Simulation summary

Within DFT (LDA), V4Co4SiGe3 (P-43m) is found to have a mixing energy relative to VCoGe and VCoSi in the F-43m structure of 0.116 meV atom⁻¹.